Simulation summary

At the DFT-r2SCAN level, Na2CdBr4 (space group Cmmm, no. 65) (-2.25% uniaxial strain along [001], other dimensions held) shows a theoretical electronic band gap of 3.75 eV.

At the SevenNet-0 (machine-learned potential) level, scandium niobate (space group C2/c, no. 15) shows a B0 of 137 GPa.

According to AM05, HgCd3S4 (space group R3m, no. 160) has a hole effective mass mh* harmonically averaged over directions of 0.246 m_0.

According to BEEF-vdW, ZnGaSnAs3 (space group Imm2, no. 44) has a formation enthalpy of -0.21 eV atom⁻¹.

At the rVV10 level, CIN (space group R3m, no. 160) shows a formation enthalpy of 0.31 eV atom⁻¹. Experiment gives it a formation enthalpy of 166.2 kJ/mol (298 K).

At the DFT-r2SCAN level, Cu6Si (space group R-3m) shows a theoretical electronic band gap of 0.00 eV.

According to rMS-RPBEl, TaRhCoZn (space group F-43m, no. 216) has a formation enthalpy of -0.40 eV atom⁻¹.

At the DFT-PBEsol level, CoPdNi (space group Imm2, no. 44) (+0.8% biaxial strain in the (001) plane) shows a net magnetic moment μ of 0.93 μ_B/atom.

At the SevenNet-0 (machine-learned potential) level, EuTaS4 (space group C2/c, no. 15) shows a formation enthalpy of -1.21 eV atom⁻¹.

At the TM level, Mg6FeS6O2 (space group I4/mmm) shows a volume per atom of 16.2 Å³/atom.

At the DFT-r2SCAN level, Pd3ZnO6 (space group Cmmm, no. 65) (-1.5% uniaxial strain along [010]) shows a 50th-percentile optical transition energy of 2.708 eV, a strain energy of 2.117 meV per atom and a uniaxial tensile stress (negative in compression) of -3.892 GPa.

According to DFT-PBEsol, MoIr7 (space group P-6m2, no. 187) has a theoretical electronic band gap of 0.00 eV.

At the DFT-PBEsol level, W3GaC2 (space group P63/mmc) shows a lowest ω_opt(Γ) (< 0 if imaginary) of 39.37 1/cm.

At the DFT-PBEsol level, Sn5Zn2Se3Te4 (space group Imm2) shows a formation enthalpy of -0.28 eV atom⁻¹.

At the DFT-HSE06 level, CuAg2VS3Se (space group Cm) shows a theoretical minimum direct energy gap of 1.972 eV and a hole effective mass mh* harmonically averaged over directions of 0.911 m_0.

According to PBEsol+DMFT, TiHfCr (space group Imma) has a largest lasting magnetic moment of any d shell in the paramagnetic regime of 0.643 μB, a largest instantaneous d-shell magnetic moment of 2.134 μB and a mass enhancement m*/m of 1.308.